[MACE-MPA-0 (machine-learned potential)] Ba4ZrTaRu2O12 [R-3m, rhombohedral]: formation energy = -2.59 eV per atom
[r2SCAN+D3(BJ)] LiBa5Nb4O15 [R-3m, rhombohedral]: formation energy = -3.18 eV per atom